crystal	space group	theory	wavelength of the reflectance dip [nm]	minimum reflectance of the dip [%]
ZrZn7	P4/mmm	r²SCAN	570	59
Ni6Zn2CN	P4/mmm	r²SCAN	420	26
IrIBr6	C2/m	r2SCAN+rVV10	550	16
AgAu5Zn2	Pbam	r²SCAN	480	49
La3Pt4Ge4	Immm	r²SCAN	520	36
TiPd2Pt	P4/mmm	r²SCAN	460	59
Na2Sc2Bi2O	I4/mmm	r²SCAN	600	28
Cu2SBr2	C2/m	r²SCAN	720	9